Computed values

PET-OMAD-S (machine-learned potential) gives Pt2AgAu5 (I4/mmm) a formation energy of 0.0 eV/atom.
r²SCAN predicts that tetragonal Ti3Pt3Ge2Pb (I-4m2) has a formation energy of -0.8 eV/atom.